Calculated properties

ZnBe3Te4 (P-43m)
functional: Slack's formula on r2SCAN's elastic constants
lattice thermal conductivity at 300 K by Slack's formula: 7.9 W/(m K)

PbCu6O8 (Fm-3m)
functional: Slack's formula on r2SCAN+U's elastic constants
lattice thermal conductivity at 300 K by Slack's formula: 2.0 W/(m K)

Mg2FeGaAl2O8 (Imm2)
functional: Slack's formula on r2SCAN+U's elastic constants
lattice thermal conductivity at 300 K by Slack's formula: 16.0 W/(m K)

lithium disilicate (Imm2)
functional: Slack's formula on r2SCAN's elastic constants
lattice thermal conductivity at 300 K by Slack's formula: 5.3 W/(m K)

Pt6AsS11 (P2/m)
functional: Slack's formula on r2SCAN's elastic constants
lattice thermal conductivity at 300 K by Slack's formula: 0.9 W/(m K)

Mg3Zn3Mn2Mo7ON14 (P3m1)
functional: Slack's formula on r2SCAN's elastic constants
lattice thermal conductivity at 300 K by Slack's formula: 11.8 W/(m K)

PON (I41/a)
functional: Slack's formula on r2SCAN's elastic constants
lattice thermal conductivity at 300 K by Slack's formula: 21.7 W/(m K)

Mg2Ti2KrF14 (P-1)
functional: Slack's formula on r2SCAN's elastic constants
lattice thermal conductivity at 300 K by Slack's formula: 1.7 W/(m K)

phosphorus(V) oxide (C2/c)
functional: Slack's formula on r2SCAN's elastic constants
lattice thermal conductivity at 300 K by Slack's formula: 18.5 W/(m K)

beryllia (F-43m)
functional: Slack's formula on r2SCAN's elastic constants
lattice thermal conductivity at 300 K by Slack's formula: 192.9 W/(m K)
measured: BeO (P63mc): thermal conductivity 272 W/(m K) (ceramic, 300 K, 2% porosity)

RaSiO3 (P-1)
functional: Slack's formula on r2SCAN's elastic constants
lattice thermal conductivity at 300 K by Slack's formula: 0.5 W/(m K)

Li8ZrW6N12 (P-31m)
functional: Slack's formula on r2SCAN's elastic constants
lattice thermal conductivity at 300 K by Slack's formula: 22.9 W/(m K)

GaGe2Si4As (R3m)
functional: Slack's formula on r2SCAN's elastic constants
lattice thermal conductivity at 300 K by Slack's formula: 22.1 W/(m K)

AlC2P (P-4m2)
functional: Slack's formula on r2SCAN's elastic constants
lattice thermal conductivity at 300 K by Slack's formula: 165.6 W/(m K)

LiLa2O2(AsO4) (P2/c)
functional: Slack's formula on r2SCAN's elastic constants
lattice thermal conductivity at 300 K by Slack's formula: 2.0 W/(m K)

In7As5S3 (R3m)
functional: Slack's formula on r2SCAN+rVV10's elastic constants
lattice thermal conductivity at 300 K by Slack's formula: 2.0 W/(m K)

NbV3O4(PO4)4 (I4)
functional: Slack's formula on r2SCAN+U's elastic constants
lattice thermal conductivity at 300 K by Slack's formula: 6.5 W/(m K)

takedaite (tricalcium diborate)
functional: Slack's formula on r2SCAN's elastic constants
lattice thermal conductivity at 300 K by Slack's formula: 2.1 W/(m K)

GaAlP2 (I-42d)
functional: Slack's formula on r2SCAN's elastic constants
lattice thermal conductivity at 300 K by Slack's formula: 15.7 W/(m K)

ScAsS3 (Pnma)
functional: Slack's formula on r2SCAN+rVV10's elastic constants
lattice thermal conductivity at 300 K by Slack's formula: 5.2 W/(m K)

ScSiSe3 (P-31m)
functional: Slack's formula on r2SCAN+rVV10's elastic constants
lattice thermal conductivity at 300 K by Slack's formula: 2.2 W/(m K)

sodium cuprate(III) (Pnnm)
functional: Slack's formula on r2SCAN+U's elastic constants
lattice thermal conductivity at 300 K by Slack's formula: 4.5 W/(m K)

Li2Ca8O9 (R-3m)
functional: Slack's formula on r2SCAN's elastic constants
lattice thermal conductivity at 300 K by Slack's formula: 17.2 W/(m K)

zinc blende boron arsenide
functional: Slack's formula on r2SCAN+rVV10's elastic constants
lattice thermal conductivity at 300 K by Slack's formula: 216.1 W/(m K)
measured: thermal conductivity 1300 W/(m K) (zincblende, single crystal, 298 K)

MgMnTeO6 (P42nm)
functional: Slack's formula on r2SCAN's elastic constants
lattice thermal conductivity at 300 K by Slack's formula: 14.6 W/(m K)

Mg9HfV3O14 (Pm)
functional: Slack's formula on r2SCAN+U's elastic constants
lattice thermal conductivity at 300 K by Slack's formula: 10.5 W/(m K)

Pt2TiO6 (P42/mnm)
functional: Slack's formula on r2SCAN+U's elastic constants
lattice thermal conductivity at 300 K by Slack's formula: 3.6 W/(m K)

Nd2PdPtO5 (P41)
functional: Slack's formula on r2SCAN's elastic constants
lattice thermal conductivity at 300 K by Slack's formula: 2.0 W/(m K)

Ga2AlN3 (P3m1)
functional: Slack's formula on r2SCAN's elastic constants
lattice thermal conductivity at 300 K by Slack's formula: 10.9 W/(m K)

TaBO4 (I41/amd)
functional: Slack's formula on r2SCAN's elastic constants
lattice thermal conductivity at 300 K by Slack's formula: 29.2 W/(m K)

Cs5SnP3 (P21/c)
functional: Slack's formula on r2SCAN's elastic constants
lattice thermal conductivity at 300 K by Slack's formula: 0.2 W/(m K)

CoRu3Sb9Te3 (R3)
functional: Slack's formula on r2SCAN's elastic constants
lattice thermal conductivity at 300 K by Slack's formula: 10.4 W/(m K)